r²SCAN+SOC run on ScIn₂Ga₂N₅ (Cm, no. 8) finished: formation enthalpy = -0.6 eV/atom
DFT-LDA run on ZrNiSi2 (Cmcm) (remark: doubtful: it includes the strain energy of another functional's geometry) finished: formation enthalpy = -0.8 eV/atom
DFT (r2SCAN) run on Sr3PdP4 (Immm) finished: formation enthalpy = -1.1 eV/atom
rVV10 run on V₂TiMoS₈ (Pmm2, no. 25) finished: formation enthalpy = -1.0 eV/atom
r²SCAN+rVV10 run on YNi₄Sn₆ (I-42m, no. 121) finished: formation enthalpy = -0.3 eV/atom
PET-OMat-S (machine-learned potential) run on Pt₄Cu₂InGa (I4/mmm, no. 139) finished: formation enthalpy = -0.4 eV/atom
AM05 run on RuAgO₄ (I4₁/a, no. 88) (remark: doubtful: it includes the strain energy of another functional's geometry) finished: formation enthalpy = -0.6 eV/atom
TM run on Au₅Zn₂Al₂ (C2/m, no. 12) (remark: doubtful: it includes the strain energy of another functional's geometry) finished: formation enthalpy = -0.2 eV/atom
hybrid DFT (HSE06) run on In5AlAs6 (R3) finished: formation enthalpy = -0.4 eV/atom
MACE-MPA-0 (machine-learned potential) run on Nb₆ZrV₂Cr₃ (Cmmm, no. 65) finished: formation enthalpy = 0.1 eV/atom
rev-vdW-DF2 run on Na₃Tl₂Br₅ (C2/m, no. 12) (remark: doubtful: it includes the strain energy of another functional's geometry) finished: formation enthalpy = -1.5 eV/atom
DFT (r2SCAN) run on Sr2MnO3F (P4/nmm) (remark: not the ground state) finished: formation enthalpy = -3.0 eV/atom
DFT (r2SCAN) run on Zr₅Ag (P4/mmm, no. 123) finished: formation enthalpy = 0.0 eV/atom
r²SCAN+SOC run on Hf3Zr3C2P2 (Cm) (remark: doubtful: it includes the strain energy of another functional's geometry) finished: formation enthalpy = -1.2 eV/atom
DFT (r2SCAN) run on TaCo₃ (I4/mmm, no. 139) finished: formation enthalpy = 0.0 eV/atom
DFT-LDA run on ordered Al₀.₅Ga₀.₅Se (Cm, no. 8) finished: formation enthalpy = -0.6 eV/atom